First-principles data

DFT-PBEsol predicts that Sc₃GeS₂ (space group Immm, No. 71) has a ΔEf of -1.7 eV atom⁻¹.
DD-r2SCANH with spin-orbit coupling predicts that Nb₂O₂(Se₂O₅)(SeO₃)₂ (space group P1, No. 1) has a DD-r2SCANH minimum direct gap minus fundamental gap of 0.02 eV.
DFT-r2SCAN predicts that Dy5Hg2Bi (space group I4/mcm) has a compression modulus of 63 GPa.
Boltzmann equation in r2SCAN+rVV10, with Hg's mass set to 65.4 predicts that ordered Hg₀.₂₅Zn₀.₇₅Se (space group Pmn2₁, No. 31) (temperature: 300, mass of: Hg, mass: 65.4) has an off-diagonal share of the phonon thermal conductivity at 300 K from r2SCAN Boltzmann transport with one atomic species assigned a different mass of 4.01 %, a r2SCAN BTE 4ph share of heat-carrying phonon scattering at T = 300 K with mass substitution on one element of 24.5 %, a phonon mean free path at 50% cumulative lattice thermal conductivity at 300 K (BTE, r2SCAN, one element's mass changed) of 86.6 nm, a r2SCAN phonon thermal conductivity in the a direction at 300 K from Boltzmann transport theory with one element's mass artificially altered of 4.58 W/(m·K), a b-axis lattice thermal conductivity at 300 K (BTE, r2SCAN) with the atomic mass of one element changed of 4.42 W/(m·K) and a κL along c at 300 K (r2SCAN BTE, mass of one atomic species changed) of 4.81 W/(m·K).